N_i diffusion in hexagonal Os in #194 was studied in r²SCAN+rVV10 on rescaled r²SCAN geometries (remark: the same calculation in r2SCAN missed its lab check on diffusivities; reaching this path from the most stable site may cost more), where its migration barrier for diffusion along [001] (without zero-point energy) equals 1.18 eV and its migration barrier for diffusion along [001] (with zero-point energy from r2SCAN) equals 1.15 eV.